First-principles data

Formula	Symmetry	System	Theory	Remark	Result
Cu6FeTiSe8	P-42m	-	r2SCAN + spin-orbit coupling	-	magnetocrystalline anisotropy constant 0.19 MJ/m³; magnetocrystalline anisotropy (MCA) 0.42 meV per magnetic atom
Co3Ni4Ir2	C2/m	-	r2SCAN + spin-orbit coupling	-	m_orb(Ir) for M ∥ a 0.136 μB; local orbital moment on Ir with [0.32 0 1] as the spin quantisation axis 0.135 μB
BaZrN2	P4/nmm, no. 129	La substitutional on Ba, growth conditions most conducive to defect formation	r2SCAN with HSE06 band edges	further charges may be stable	formation energy in the 0 charge state with the Fermi level at the valence band maximum 0.45 eV
CaIr2In5	Immm, no. 71	-	DFT-r2SCAN	-	EFG Vzz (Ir) 14.6 ×10²¹ V/m²; EFG asymmetry (Ir) 0.50